DFT results

Crystal & Symmetry & System & Theory & Remark & Result \\
\hline
ScCr₂Te₄ (scandium chromium telluride) & C2/m, No. 12 & (1 1 0) slab, 11.3 Å film & DFT-PBEsol & - & DOS near EF (about ±0.2 eV) 0.482 states/eV per atom; spin polarization ratio near the Fermi energy 76.23 %; maximum local spin moment 3.468 μ_B \\
Ga₇As₅Sb₂ & Imm2, No. 44 & neutral V_As defect (site 1 of 3), 28-atom cell & DFT (LDA) & doubtful & total magnetic moment per cell 0.232 μ_B; maximum local spin moment 0.057 μ_B \\
Ti₂Ni₂GeSi(0 1 0) surface & Pmc2₁, No. 26 & 21.1 Å film & DFT-PBEsol & - & electron work function 3.99 eV \\
RbK₂P (rubidium potassium phosphide) & Fm-3m, No. 225 & (1 1 0) slab, 8.4 Å film & DFT-PBEsol & - & valence band maximum below the vacuum level 2.55 eV \\
Ag₂MnF₅ (silver manganese fluoride) & C2/c, No. 15 & Hg_Ag defect, 1 in 8 & DFT-HSE06 & - & substitution energy E_sub 1.41 eV \\
orthorhombic MnAl₆ & - & Ni_Mn defect, 1 in 4 & DFT-r2SCAN & - & unit cell dimension a 7.437 angstrom; cell parameter along the b axis 6.426 angstrom; c-axis lattice parameter 8.730 angstrom; mean dopant–neighbour distance over the 10 closest atoms 2.553 angstrom; relative change in volume per atom -0.291 % \\
Mg₂Cd₃Se₂Te₃ & I-4m2, No. 119 & - & DFT-HSE06 & - & volume per atom 32.1 Å^3/atom \\
LaCo₂SiP(1 0 0) surface & I4mm, No. 107 & 7.9 Å film & DFT-r2SCAN & - & magnetic moment 0.04 μB/atom \\
Al₂CS(1 1 0) surface & I-42d, No. 122 & 7.1 Å film & DFT-r2SCAN & - & γ_surf 1.61 J/m2 \\
Hf6NbC4N3 & Cm & neutral Hf vacancy (site 5 of 6), 42-atom cell, from the pure elements & PET-MAD-S 1.6 (machine-learned potential) & - & E_f 5.34 eV \\
Ba₈SrPt₄ intermetallic & P-1, No. 2 & - & r2SCAN+D3(BJ)+SOC & - & DOS near EF (about ±0.4 eV) 0.652 states/eV per atom \\
CuZnBi intermetallic & Cmcm, No. 63 & freestanding sheet, 2 layers & PBEsol+D3(BJ) & - & DOS near EF (about ±0.2 eV) 0.263 states/eV per atom \\
ramsdellite TiO₂ & - & Ge_O defect (site 2 of 2), 1 in 16 & DFT-HSE06 & doubtful: it includes the strain energy of another functional's geometry & substitution energy E_sub 7.32 eV \\
Ni4Al & C2/m & Pb substituting for Al, 1 in 6 & DFT-PBEsol & - & substitution energy E_sub 2.55 eV \\
Ba₂PtAuAl₄ intermetallic & - & thin film exposing the (010) face, about 8 Å thick (on the ordered crystal's own axes), with Sn for the outermost Al & GAM & - & electron work function 3.59 eV \\
Hf₃Ti₃Ge₂Si & P31m, No. 157 & neutral Ge_Ti defect, 27-atom cell & mBEEF & - & DOS near EF (about ±0.4 eV) 0.557 states/eV per atom \\
RbKBi2O4 & C2 & - & SevenNet-0 (machine-learned potential) & - & B0 21 GPa \\
Mg3Cu8In & Cm & neutral Cu vacancy (site 6 of 6), 36-atom cell, from the pure elements & DFT-PBEsol & - & E_f 1.16 eV \\
Sc₆ZnSe₅ (scandium zinc selenide) & C2/m, No. 12 & (0 1 0) slab, 11.4 Å film & DFT-PBEsol & - & γ_surf 1.00 J/m2 \\
Mo2Re2S5TeSe2 & Pm & - & HSE06+D3(BJ) & - & volume per atom 17.7 Å^3/atom \\
Sr6AuN & C2/m & neutral Sr vacancy (9-fold site), 32-atom cell & DFT-r2SCAN & - & DOS near EF (about ±0.4 eV) 0.737 states/eV per atom \\
Ni₇Ge₂Si(1 0 0) surface & I4/mmm, No. 139 & 7.2 Å film & HISS & - & electron work function 4.64 eV \\
YMoN₃ (yttrium molybdenum nitride) & Cmcm, No. 63 & - & DFT-PBEsol & - & Voigt–Reuss–Hill shear modulus 72.33 GPa; isotropic Young's modulus in the Voigt–Reuss–Hill (VRH) scheme 187.7 GPa; Poisson's ratio (Voigt–Reuss–Hill average) 0.297 \\
BaSr₂Fe₂O₆ (barium strontium iron oxide) & I4/mmm, No. 139 & - & DFT-r2SCAN & not the ground state & DOS near EF (about ±0.4 eV) 0.139 states/eV per atom; spin polarization ratio near the Fermi energy -40.11 %; maximum local spin moment 3.714 μ_B \\
TaNb6Ru7 & C2/m & - & DFT-HSE06 & doubtful: it includes the strain energy of another functional's geometry & formation energy -0.49 eV atom⁻¹ \\
CsLiTlBi intermetallic & R3m, No. 160 & (11-20) slab, 4.9 Å film & DFT-HSE06 & - & computed E_gap 1.41 eV \\
WRu₃ intermetallic & I4/mmm, No. 139 & (1 0 0) slab, 9.5 Å film & DFT-r2SCAN & - & electron work function 4.65 eV \\
Sr₃BeN₂O(1 1 0) surface & P4/mmm, No. 123 & 13.2 Å film & r2SCAN+rVV10 & - & conduction band minimum below the vacuum level 1.69 eV \\
Sr5Pd2In & Fmmm & Ca substituting for Sr (3-fold site), 1 in 20 & DFT-r2SCAN & - & substitution energy E_sub -0.02 eV \\
HfPd12In3 & P4/mmm & - & DFT-PBEsol & - & DOS near EF (about ±0.4 eV) 0.654 states/eV per atom \\
HfNb₂N₃ (hafnium niobium nitride) & P-6m2, No. 187 & C_N defect (site 1 of 3), 1 in 24 & DFT-HSE06 & - & substitution energy E_sub 1.28 eV \\
TiRhZn intermetallic & P-3m1, No. 164 & Nb_Ti defect, 1 in 12 & DFT-r2SCAN & - & DOS near EF (about ±0.4 eV) 0.546 states/eV per atom \\